Computed values

Crystal; Space group; System; Method; E_vac − E_F [eV]
TaAuAg; P4/nmm, tetragonal; (110) surface plane, film 4.0 angstroms in thickness; HISS; 4.28
Ru2PtCuAl2; Cmmm, orthorhombic; (010) surface plane, film 12.6 angstroms in thickness; BLYP; 4.28
YPd2Au8; C2/m; (100) surface, 14.4 Å film; r²SCAN+rVV10+SOC; 4.81
SrRhPdP2; I-4m2, tetragonal; (100) surface plane, film 6.2 angstroms in thickness; r²SCAN+rVV10; 3.73